HSE run on BaLa2RuO6 [R-3, No. 148], Lu on the La site, 1 in 8 (remark: doubtful: it includes the strain energy of another functional's geometry) finished: substitution energy = 0.18 eV
PET-OMAD-S+D3(BJ) (machine-learned potential) run on Ba2LaTaO6 [R-3, No. 148], Y on the Ba site, 1 in 8 finished: substitution energy = -0.52 eV
MACE-MPA-0 (machine-learned potential) run on TiMoCu [P4/nmm, No. 129], Hf on the Ti site, 1 in 8 finished: substitution energy = 0.13 eV
TM run on Ni2GeO4 [Fd-3m, No. 227], Se on the Ge site, 1 in 8 (remark: doubtful: it includes the strain energy of another functional's geometry) finished: substitution energy = 4.55 eV
MACE-MPA-0 (machine-learned potential) run on AgAlSSe [I212121], Mg substituting for Al, 1 in 8 finished: substitution energy = -0.04 eV
PET-OMAD-S (machine-learned potential) run on Zr5Al2Sn [Fmmm], Hf substituting for Zr (14-fold site), 1 in 20 finished: substitution energy = 0.11 eV
SOGGA11 run on InGaAl2Sb4 [P-42m, No. 111], Ge on the In site, 1 in 6 (remark: doubtful: it includes the strain energy of another functional's geometry) finished: substitution energy = 0.35 eV
mBEEF run on Sr3PtSn3 [P-1, No. 2], Sb on the Sn site (next to 1 Pt and 1 Sn), 1 in 12 (remark: doubtful: it includes the strain energy of another functional's geometry) finished: substitution energy = -0.56 eV
GGA-PBEsol run on G-phase MnAl12, Li on the Mn site, 1 in 4 finished: substitution energy = 1.88 eV
r²SCAN+SOC run on Sr8RhAu2 [C2/m, No. 12], Cu on the Au site, 1 in 6 (remark: doubtful: it includes the strain energy of another functional's geometry) finished: substitution energy = 1.92 eV
LAK run on CaMnGe2O7 [C2, No. 5], Pb on the Ge site, 1 in 6 (remark: doubtful: it includes the strain energy of another functional's geometry) finished: substitution energy = 3.35 eV
r²SCAN+SOC run on Ag4GeSb3Te8 [R-3m, No. 166], Br on the Te site (next to 3 Ag and 3 Sb), 1 in 16 (remark: doubtful: it includes the strain energy of another functional's geometry) finished: substitution energy = -0.38 eV
optB88-vdW run on Co2PdSi2 [P4/mbm], Bi substituting for Si, 1 in 12 (remark: doubtful: it includes the strain energy of another functional's geometry) finished: substitution energy = 3.39 eV
vdW-DF2 run on BaH5O3Cl [P4/nmm, No. 129], Y on the Ba site, 1 in 4 (remark: doubtful: it includes the strain energy of another functional's geometry) finished: substitution energy = 2.93 eV
GGA-PBEsol run on Hf3Zr3Co4Si6 [Amm2, No. 38], Fe on the Co site (site 2 of 2), 1 in 12 finished: substitution energy = 0.29 eV
WC run on NaCl [Immm, No. 71], Te on the Cl site, under +0.75% of biaxial strain in the (110) plane, 1 in 16 (remark: doubtful: it includes the strain energy of another functional's geometry) finished: substitution energy = 4.10 eV
HSE run on Bi2S3O12 [C2/c], Ag substituting for Bi, 1 in 4 finished: substitution energy = 5.48 eV
HSE run on BaTiO3 [C2221, No. 20], H on the O site (site 5 of 5), 1 in 18 (remark: doubtful: it includes the strain energy of another functional's geometry) finished: substitution energy = 4.65 eV
HSE run on Zr3O [P6322], Cl substituting for O, 1 in 6 finished: substitution energy = 4.35 eV
r²SCAN run on Sr2SnO4 [P42/ncm, No. 138], Br on the O site (site 3 of 3), 1 in 16 finished: substitution energy = 4.25 eV
WC run on C40 CrSi2, Ta on the Cr site, 1 in 9 (remark: doubtful: it includes the strain energy of another functional's geometry) finished: substitution energy = 0.35 eV
SOGGA run on ScGe2TaO8 [I-4m2, No. 119], Cl on the O site (site 1 of 2), 1 in 32 (remark: doubtful: it includes the strain energy of another functional's geometry) finished: substitution energy = 4.19 eV
vdW-DF-cx run on Sr3Mg2In9 [C2/m, No. 12], Ag on the In site (8-fold site), 1 in 18 (remark: doubtful: it includes the strain energy of another functional's geometry) finished: substitution energy = -0.10 eV
r²SCAN run on WC-type MoC, Cr on the Mo site, 1 in 18 finished: substitution energy = 0.97 eV